Computed values

At the PET-OMAD-S+D3(BJ) (machine-learned potential) level, ordered Sc0.5In0.5N in R-3m shows a lowest optical-branch frequency at the BZ center (negative for an imaginary mode) of 157.9 cm^-1. According to r2SCAN, B-Ta2O5 in C2/c (shear strain of +6.75% between the [001] and [010] directions) (remark: doubtful) has an electron band mass of 1.14 mₑ. At the PBEsol level, Mg2TiGeO6 in R3 (lattice parameters set to Mg2SnGeO6 values) shows an electron band mass of 1.19 mₑ. At the PET-OMat-S (machine-learned potential) level, CoNi3Al4 in P4/mmm ((001) plane strained biaxially by +1.5%) shows a ΔE vs. the undeformed cell of 2.451 meV per atom and a ⟨σ∥⟩ (tension positive) of 2.244 GPa.